Calculated properties

crystal, symmetry, system, method, remark, result
GaAlN2, "P3m1, trigonal", -, HSEsol, -, "theoretical direct gap Eg,dir 4.068 eV"
Na5CoSO2, "P4/mmm, tetragonal", "-1.5% biaxial strain in (001), no Poisson relaxation", MACE-MPA-0 (machine-learned potential), without LO-TO splitting, ω_max(Γ) 655 cm⁻¹